Simulation summary

* RbKCa2F6 (Fm-3m), +2% uniaxial strain along [001]: WC electron effective mass 0.53 m_e